Formula  Space group  Case  Functional  Computed Eg [eV]
NiCuAl2  No. 44  (100) face, 8.2 Å film  DFT (PBE)  0.00